Within rev-vdW-DF2, the reaction Ru(cymene)(tmm)* → Ru(cyclo[C(CH(CH3)2)CHCHC(CH2)CHCH])(tmm)* + H* on Ru(0001) (cymene: p-cymene, tmm: trimethylenemethane) is found to have a C-H distance in the transition state (breaking bond) of 1.42 Å, a magnitude of the transition state's imaginary frequency (rigid slab) of 811 cm-1, a net Bader charge on the adsorbate in the transition state of -0.16 e and a zero-point correction to the forward barrier of -0.12 eV.

Within rev-vdW-DF2, CH$_{2}$CCHCCH$_{2}$* → CH$_{2}$CCHCCH* + H* on Mo(111) is found to have a C-H distance in the transition state (breaking bond) of 1.50 Å, a magnitude of the transition state's imaginary frequency (rigid slab) of 793 cm-1, a net Bader charge on the adsorbate in the transition state of -2.04 e and a zero-point correction to the forward barrier of -0.15 eV.

Within rev-vdW-DF2, the surface reaction CH$_{2}$CCHCH* + O* ⟶ CHCHCCH* + OH* on the Rh(111) slab is found to have a C-H distance in the transition state (breaking bond) of 1.45 Å, a H-O distance in the transition state (forming bond) of 1.31 Å, a magnitude of the transition state's imaginary frequency (rigid slab) of 1660 cm-1, a net Bader charge on the adsorbate in the transition state of -1.05 e and a zero-point correction to the forward barrier of -0.16 eV.

Within rev-vdW-DF2, the reaction Ir(C2H4)2(Cp)* + O* → Ir(cyclo[CCHCHCHCH])(C2H4)2* + OH* on Ir(111) (remark: a lower path, on which other bonds change too, may exist) is found to have a C-H distance in the transition state (breaking bond) of 1.35 Å, a H-O distance in the transition state (forming bond) of 1.84 Å, a magnitude of the transition state's imaginary frequency (rigid slab) of 190 cm-1, a net Bader charge on the adsorbate in the transition state of -0.39 e and a zero-point correction to the forward barrier of -0.07 eV.